{"formula": "TiN(001)–monoclinic HfO2(010)–TiN(001) sandwich structure", "case": "Ti atom (bonded to 6 N at 2.07 to 2.17 Å; bonded to the added N; in the electrode's outer plane) at interstitial N (2.1 Å into the monoclinic HfO2(010) from the electrode's outer plane) in a stack", "xc": "r2SCAN ΔSCF", "remark": "atoms' shifts narrowly missed their lab check; one small model of the interface; the stack has a lower, rebuilt form; includes a wider rearrangement of the stack; atoms move off their sites", "Ti 2p binding energy shift with respect to the same atom without the defect [eV]": 0.29}